Computed values

- WGeO₄ (space group P4/mmm): PBE (remark: doubtful) average nearest-neighbor distance at the 4-coordinate W site 2.102 angstrom
- Bi2TiWO8 (space group C2): PBE average nearest-neighbor distance at the 4-coordinate W site 1.868 angstrom